First-principles data

* LaYNb2O8 (P2), -0.75% biaxial strain in the (100) plane: PET-OMat-S (machine-learned potential) energy relative to the unstrained cell 1.104 meV/atom, mean in-plane stress, positive in tension -1.755 GPa
* HfReSe₄ (P2/m, no. 10), at p = 4 GPa: PBE+D3(BJ) density of states within about 0.2 eV of the Fermi level 0.476 states/eV per atom
* KPd2As2 (P4/mmm): PBE calculated band gap 0.00 eV
* EuSrSe₂ (P4/mmm, no. 123): SevenNet-0 (machine-learned potential) bulk modulus 43 GPa